Simulation summary

[DFT-r2SCAN] HfTi2Pd4Sb4(110) [I-42m], top layer Pd, then Ti2Sb2 and, on the other side, top layer HfPd2Sb2, then Pd: surface energy averaged over both terminations = 1.38 J m-2, average tensile surface stress (τ11 + τ22)/2 = 1.3 N/m